Computed values

Task: estimate the DFT (LDA) result for hexagonal Ti4AlGeN2 (P-6m2, hexagonal).
Answer: mean density of states in a window of roughly ±0.2 eV centred on E_F 0.438 states/eV per atom

Q: What does DFT (LDA) give for rhombohedral InSbGeTe4 (R3m, rhombohedral) (+2% (0001) biaxial strain)?
A: The average volume per atom is 29.0 A^3/atom.

Task: estimate the DFT-r2SCAN result for hexagonal InSnSb (P63mc, hexagonal) (uniaxially strained by -2.4% along [0001]) (remark: without LO-TO splitting).
Answer: ω_max(Γ) 133 cm-1

Q: What does DFT-r2SCAN give for tetragonal InSc3Ag2 (P4/mmm, tetragonal) (remark: without LO-TO splitting)?
A: The ω_max(Γ) is 225 cm-1.